Simulation summary

amorphous Al$_{2}$O$_{3}$ with a surface OH density of 7.2 nm⁻², C atom (bonded to 2 H and 2 C) of intact adsorbed Si(nPr)Cl3, surface concentration Γ = 0.90 nm⁻² | HSE06 ΔSCF on r2SCAN+rVV10 geometries (remark: its lab check passed, but had no case like this; one small patch, and a learned potential made the glass; the surface is metastable, as it has a lower form; at best metastable, as a reacted form is lower; a bond of the surface opens) | binding energy E$_{b}$ of the carbon 1s level with respect to the vacuum level of the surface without adsorbates (calibrated to one measured line): 290.04 eV
N-for-O substitution in amorphous Ga-Zn oxide with 1 Ga to every 1 Zn, fourfold O site in the pristine host, with Ga at 1.89 Å and Zn at 1.94, 1.97 and 2.05 Å | HSE06 (relaxed in HSE06) (remark: a learned potential made the glass; not checked against measurements, and a related check on crystals missed; the RPA puts such levels lower in energy; one site in one model) | (+/-) level's depth below the conduction band minimum: 1.54 eV
Ga in place of one Co atom 3.0 Å below the Co/Si-terminated CoSi(100) surface | rev-vdW-DF2 (remark: this method missed its lab check on pure metals; metastable, as a structure with a displaced host atom lies lower) | impurity segregation energy, E(this site) − E(same site type 4.3 Å deep): -0.48 eV
alpha-quartz silicon dioxide, nearest-neighbor Li$_\text{i}$–Sn$_\text{Si}$ pair, charge +1, atom: Li with 4 O at 1.96 to 1.97 Å and 1 Si at 2.57 Å, part of the defect | r2SCAN ΔSCF (remark: such values missed their lab check, which had only other elements) | Li 1s core-level binding energy shift relative to interstitial Li in charge state +1: -0.38 eV | Li 1s BE shift due to initial-state effects, relative to the Li_i defect at q = +1: -0.33 eV | Li 1s XPS shift due to final-state effects (referenced to interstitial lithium in the +1 charge state): -0.05 eV
reaction Si(CF$_{3}$)F(g) → Si(CF$_{3}$)(g) + F(g) | CCSD(T)//ωB97X-D3(BJ) (remark: not checked against measurements) | bond strength (BDE, 0 K): 6.26 eV
isolated neutral S–W diatomic system, most stable electronic state found within the spin-unrestricted approach | scalar-relativistic r2SCAN | ⟨S²⟩ value at R = 0.25 Å: 0.00 | ⟨S²⟩ value at R = 0.3 Å: 2.01 | ⟨S²⟩ value at R = 0.35 Å: 2.01 | ⟨S²⟩ value at R = 0.4 Å: 0.00 | ⟨S²⟩ value at R = 0.45 Å: 0.00 | ⟨S²⟩ value at R = 0.5 Å: 0.00
reduced-density amorphous InGaZnO$_{4}$ (ρ = 4.75 g cm⁻³), O vacancy holding one H (charge 0; as H on metal; the missing O was bonded to 1 In, 1 Ga and 1 Zn; nearest metals In at 1.7 Å, Zn at 2.2 Å, Zn at 3.2 Å, In at 3.4 Å and Ga at 3.4 Å) | LAK on r2SCAN geometries (remark: not checked against measurements; a learned potential made the glass; this form is never the stable one in HSE06) | overall ESR hyperfine broadening from In, Ga and H nuclei (standard deviation σ): 579.0 mT | rms width of the whole ESR spectrum from In, Ga and H hyperfine coupling with the dominant nucleus omitted: 12.3 mT | unpaired-spin participation ratio relative to the cell size (about 170 atoms): 0.026
F-doped silicon oxide (SiOF) with 7 at.% F (amorphous Si$_{36}$F$_{8}$O$_{68}$ model), one N2 molecule, solute at rest in its lowest-energy site in one amorphous cell, centred 3.04 Å from the nearest atom of the solute-free host, minimum solute–host separation r(N–F) = 3.05 Å | r2SCAN+rVV10 (remark: the glass is a bond-switching model) | net charge of the molecule from Bader analysis: 0.00 e | bond length r of the molecule: 1.113 Å | maximum displacement magnitude among the glass matrix atoms: 0.06 Å | deformation energy of the glass: 0.00 eV
(001)-oriented polar orthorhombic HfO$_{2}$ film (space group Pca2_1) between two short-circuited IrAl(110) electrodes, monodomain ferroelectric 8 cation layers thick, CsCl-phase IrAl strained to be commensurate with it, sharp interfaces, zero of polarization at cubic fluorite | r2SCAN+rVV10 (remark: not checked against measurements; sensitive to the k-mesh) | out-of-plane electric field in the film (negative when opposite to the polarization): 0.0 MV/cm
gas-phase dissociation Mo(NtBu)Cl⁻ → MoCl⁻ + NtBu | ωB97M-V//ωB97X-D3(BJ) (remark: not checked against measurements; a ground state's spin is unsure) | dissociation energy D_0: 4.75 eV
OH-terminated amorphous HfO$_{2}$ (6.7 OH nm⁻²), reaction [C6H5S]* + HfCl4 → Cl* + [C6H5S]HfCl3 at a full inhibitor layer of benzenethiol (bound by PhSH + OH* → C6H5S* + H2O; 4.2 per nm²), 1.19 nm² supercell, gas pressure 10 Pa | transition-state theory on r2SCAN+rVV10 (remark: not checked against measurements; in the adsorbed product the ligand only bridges to the surface; one patch of a glass that a learned potential made; other bonds change too; with estimated vibrations) | log10 of the net rate per site in s⁻¹ at 150 °C, ignoring competing reactions: -3.8 | log10 of the net rate per site in s⁻¹ at 250 °C, ignoring competing reactions: -3.3 | log10 of the net rate per site in s⁻¹ at 350 °C, ignoring competing reactions: -3.0
GaN (gallium(III) nitride) in F-43m, substitutional Se on the N site at the (111) intrinsic stacking fault, charge state +1 | DFT-r2SCAN (remark: not checked against measurements) | dopant segregation energy at the site closest to the fault plane, taken from the side of the polar fault with the lower dopant energy, negative values meaning segregation is favored: 0.179 eV | minimum segregation energy over sites near the planar fault, for the side of the polar fault on which the defect has the lower energy, negative if bound to the fault: -0.037 eV
gas-phase reaction As(SMe)3 → As(SMe)2 + SMe | a collision-limit estimate on CCSD(T)//PBE0-D3(BJ) (remark: not checked against measurements) | upper limit of log10 k∞ (k∞ in s⁻¹) at 200 °C: -7.0 | upper limit of log10 k∞ (k∞ in s⁻¹) at 300 °C: -2.5 | upper limit of log10 k∞ (k∞ in s⁻¹) at 400 °C: 0.7
F-terminated Si$_{0.5}$Ge$_{0.5}$(100)-(2×1) surface with one F per dimer atom, etch step (*Ge)SiF3 + H(g) → *Ge• + SiHF3(g) (H• breaking the last Si-Ge back bond, from the Si side; once the site has reacted with 2 F2), one Si at the site coordinated before the step to F at 1.56, 1.59 and 1.59 Å and Ge at 2.36 Å, 1.22 nm² simulation cell | r2SCAN+rVV10 (remark: this method missed its lab check on barriers; no saddle was found; one random arrangement of the alloy; semilocal DFT tends to lower or remove radicals' barriers; the barrier from the intact adsorbed state is unknown) | transition-state energy relative to the initial state of the path: 0.00 eV
the gas-phase dissociative ionization e⁻ + BF(NH2) → BF + NH2⁺ + 2 e⁻ | PBE0-D3(BJ)//ωB97X-D3(BJ) (remark: not checked against measurements) | thermodynamic energy threshold E$_{thr}$ at 0 K: 14.72 eV
the gas-phase dissociative electron attachment e⁻ + InF → In⁻ + F | CCSD(T)//ωB97X-D3(BJ) (remark: not checked against measurements; an atom's spin-orbit lowering may be too small) | thermodynamic energy threshold E$_{thr}$ at 0 K: 5.07 eV
aqueous-phase conversion of [AsO$_{2}$(OH)$_{2}$]⁻ to [AsO$_{2}$(HO$_{2}$)(OH)]⁻ by H$_{2}$O$_{2}$ with release of H$_{2}$O, ligand, in any protonation state: peroxide | DLPNO-CCSD(T)/CBS//B3LYP-D4 plus ωB97M-V/SMD solvation with no outer waters (remark: not checked against measurements, and ωB97M-V/SMD's mean absolute error on binding constants is 8.1 log units) | logarithmic equilibrium constant log K at 25 °C: -1.7
hydroxylated monoclinic ZrO$_{2}$ (-111) surface with a bridging OH density of 4.5 nm⁻², reaction OH* + aniline → NHPh* + H2O, slab cell with a surface area of 1.33 nm² | optB88-vdW//r2SCAN+rVV10 (remark: not checked against measurements) | ΔE, separated reactants → adsorbed products: -1.15 eV | reaction energy from the separated reactants to the separated products: 0.01 eV | energy cost of desorbing the volatile by-product: 1.16 eV
bare (0001) face of ruthenium, TiCl4 adsorbed on a full inhibitor layer of aniline (bound by aniline → C6H6N* + ½ H2; 1.9 per nm²), slab cell with a surface area of 1.57 nm² | transition-state theory on r2SCAN+rVV10 (remark: not checked against measurements; with estimated vibrations) | Arrhenius activation energy E$_{a}$,des for desorption of the intact molecule, T = 250 °C: 2.74 eV | log10 of the attempt frequency for molecular desorption in s⁻¹ at 250 °C: 17.5 | log10(k$_{des}$/s⁻¹) for molecular desorption at 150 °C: -15.1 | log10(k$_{des}$/s⁻¹) for molecular desorption at 250 °C: -8.8 | log10(k$_{des}$/s⁻¹) for molecular desorption at 350 °C: -4.6
reaction H2* → 2 H* on Al/Ni-terminated NiAl(110) precovered with 8.5 Cl per nm², lateral cell area: 0.94 nm² | RPBE//rev-vdW-DF2 (remark: not checked against measurements) | ΔE$_{r}$ (each adsorbed species calculated separately): 0.78 eV
MoPt2-type WPt$_{2}$, lattice constants ordered as a < b < c | r2SCAN + Boltzmann transport with electron-phonon scattering (remark: this method missed its lab check) | electrical resistivity due to phonon scattering at 295 K, current along a: 9.18 micro-ohm cm | electron-phonon resistivity at 295 K along [010]: 19.5 micro-ohm cm | electrical resistivity due to phonon scattering at 295 K, current along c: 36.6 micro-ohm cm | phonon-limited electrical resistivity at 295 K from the direction-averaged conductivity: 16.0 micro-ohm cm | electron mean free path λ at 295 K, from the ρλ product and the phonon-limited resistivity: 5.50 nm
H/Si(111) (1 ML, on-top sites), ordered monolayer of the alkene C14H28 (Si-H* + R-CH=CH2 → Si-CH2CH2R*, R = dodecyl), areal density 5.21 nm⁻², 2-molecule supercell | optB88-vdW on rev-vdW-DF2 geometries (remark: not checked against measurements) | per-molecule reaction energy ΔE$_{r}$ (from the uncoated surface and gaseous reactant, ΔE$_{r}$ < 0 favorable): -2.11 eV
production of OH⁻ plus Cu(OH) by dissociative attachment of a free electron to vapor-phase Cu(OH)$_{2}$ | PBE0-D3(BJ)//ωB97X-D3(BJ) (remark: not checked against measurements; the double hybrid and the other functionals disagree) | thermodynamic energy threshold E$_{thr}$ at 0 K: 1.49 eV
(123) twin boundary in C54-structured TiSi$_{2}$, cell setting with a < b < c | DFT-r2SCAN (remark: not checked against measurements; a lower structure may exist) | separation work: 2.59 J/m²
decomposition of CH$_{2}$CCHC(CH$_{2}$)O* into CH$_{2}$CCHCCH$_{2}$* and O* over Ni/Si-terminated NiSi(010) (lattice constants ordered b < a < c) | optB88-vdW//rev-vdW-DF2 (remark: the same calculation in rev-vdW-DF2 missed its lab check) | transition-state energy relative to the adsorbed reactant: 1.01 eV
amorphous In-Ga-Zn oxide (In:Ga:Zn = 4:2:3), Ga atom (bonded to 5 O at 1.86 to 2.13 Å), defect-free, quenched sample 6 | HSE06 on r2SCAN geometries (remark: such values missed their lab check; a learned potential made the glass) | gallium-71 quadrupolar coupling C_Q: -19.4 MHz
aqueous conversion of [Co(HPO4)(H2O)5] (octahedral, quartet, ligand bound by 1 phosphoryl O, protonated at phosphoryl O) to [Co(HPO4)(H2O)4] (square pyramidal, quartet, ligand bound by 1 phosphoryl O, protonated at phosphoryl O), balanced by liquid water; ligand, in any protonation state: phosphate | LC-ωPBE-D3(BJ)/SMD//B3LYP-D4 with no outer waters (remark: not checked against measurements; a structure keeps a stray imaginary mode) | ΔG° at 25 °C: 12.7 kJ/mol
monoclinic HfO$_{2}$(001) film with Ti$_{3}$AlC(001) top and bottom electrodes, model's 4 O atoms bonded to two Hf, one Al and one Ti in the monoclinic HfO2(001) in a stack | PBEsol on r2SCAN geometries (remark: atoms' shifts narrowly missed their lab check; one small model of the interface; the stack's own moments are left out; the shift's zero is unsure by a few tenths of an eV) | site-averaged O 1s core-level binding-energy shift (initial-state approximation, referenced to the mean for monoclinic HfO$_{2}$(001) sites 3 to 5.5 Å from the metal): 0.20 eV | minimum initial-state (IS) core-level shift ΔE$_{IS}$ of O 1s, with the mean binding energy 3 to 5.5 Å away from the metal in monoclinic HfO$_{2}$(001) taken as zero: 0.13 eV | highest initial-state ΔE$_{B}$(O 1s) relative to the mean E$_{B}$ between 3 and 5.5 Å from the metal in monoclinic HfO$_{2}$(001): 0.26 eV
BHF(ads) → BF(ads) + H(ads) on the W(110) surface | RPBE//rev-vdW-DF2 (remark: not checked against measurements) | ΔE$_{r}$ (each adsorbed species calculated separately): -0.28 eV
Cl atom elimination from SnH$_{2}$Cl upon gas-phase electron capture to leave the SnH$_{2}$⁻ anion | B2GP-PLYP-D3(BJ)//ωB97X-D3(BJ) (remark: not checked against measurements) | thermodynamic energy threshold E$_{thr}$ at 0 K: 1.68 eV
a shorted capacitor of polar (Pca21) Hf0.5Zr0.5O2 (001) between Mo(110) electrodes, 8 cation planes thick, ordered alloy, bcc Mo strained to fit the film, abrupt single-domain model, polarization counted from cubic fluorite, with Ta in place of all the outermost cations and 1/2 O added for each outermost cation at its top interface | PBEsol on r2SCAN+rVV10 geometries (remark: not checked against measurements) | Φ$_{Bn}$(P↑) − Φ$_{Bn}$(P↓), averaged over both interfaces: -0.28 eV | excess energy of the P↑ state over the P↓ state: -0.44 J/m²
a single Ru adatom on Ta(110) with Ga in a quarter of its top layer | r2SCAN+rVV10 (remark: this method missed its lab check on metal adatoms; the added element's arrangement is assumed) | E$_{b}$ of the adatom relative to the free atom (negative = bound): -6.701 eV